| Crystal | Symmetry | Functional | K_0 [GPa] |
|---|---|---|---|
| monoclinic ordered Ta₂.₅Nb₁.₅N₃ | C2/m, monoclinic | HSE06 | 333 |